## Cd10SSeTe8 (No. 12)
DFT (LDA) results
density of electronic states g(E) within roughly 0.4 eV on either side of the Fermi level: 0.370 states/eV per atom